Calculated properties

Crystal & System & Method & Remark & Oxygen-17 quadrupolar coupling C_Q [MHz] \\
\hline
a-InGaZnO$_4$ (cooling rate 3 K/ps) & O atom (bonded to 1 In, 2 Ga and 1 Zn; 3.79 Å from the defect) at an O vacancy holding one H (charge -1; as H on metal; the missing O was bonded to 2 Ga and 2 Zn; nearest metals Zn at 1.3 Å, Zn at 1.6 Å, Ga at 2.3 Å, In at 2.8 Å and Ga at 3.2 Å) & LAK on r²SCAN geometries & such values missed their lab check; a learned potential made the glass; it may ionize in a larger cell; metals trap two of the electrons, and in HSE06 such forms are almost never as stable as charge +1; the sign means little, as η is near 1 & -2.87 \\